Calculated properties

Task: estimate the DD-PBE0 on HSE06 geometries result for a Ge substitutional neighboring a B substitutional (Ge_C–B_C) in C (space group Fd-3m) (charge 0, spin 1/2, about C3v symmetry, nucleus: C with 3 C at 1.51 to 1.52 Å and 1 Ge at 1.78 Å, 2.97 Å from the atom with the most spin, mean of 3 alike).
Answer: isotropic ¹³C hyperfine coupling a 4.09 MHz, axial ¹³C hyperfine coupling b (A∥ = a + 2b) 3.96 MHz and net spin on the atom (in its Voronoi cell) 0.028 electrons

Task: estimate the DD-PBE0 on HSE06 geometries result for Cu on Si's site in 3C-SiC (space group F-43m) (3C polytype, charge -1, spin 1, about C3v symmetry, nucleus: C with 4 Si at 1.87 to 1.90 Å, 4.8 Å from the atom with the most spin, mean of 3 alike).
Answer: isotropic ¹³C hyperfine coupling a 2.60 MHz, axial ¹³C hyperfine coupling b (A∥ = a + 2b) 1.05 MHz and net spin on the atom (in its Voronoi cell) 0.017 electrons